## RbKGe$_2$H$_6$ (Pm)
PBEsol results
harmonic average of the effective mass of holes over crystal directions: 1.255 m_e
modulus of rigidity (Hill average): 7.62 GPa
Hill-averaged Young's modulus: 19.09 GPa
highest phonon frequency at q = 0 for the cell used in the calculation: 1722 cm^-1
mixing enthalpy with respect to P21/m KGeH$_3$ and P21/m RbGeH$_3$: 1.909 meV/atom
isotropic Poisson ratio (VRH): 0.252

## CdIn$_2$O$_4$ (I4$_1$/amd), Co$_{Cd}$ center, site fraction 1/4
DD-PBE0 results
remark: doubtful
computed max. energy gap near E$_F$: 2.272 eV

## In$_4$PAsSb$_2$ (P-4m2), Pb$_{In}$ center (next to 2 P and 2 Sb), site fraction 1/16
HSE06 results
computed gap between the highest occupied and lowest unoccupied levels: 0.000 eV

## Ta$_5$WAs$_6$ (Amm2)
HSE06 results
remark: doubtful: it includes the strain energy of another functional's geometry
ΔH$_f$: -0.5 eV per atom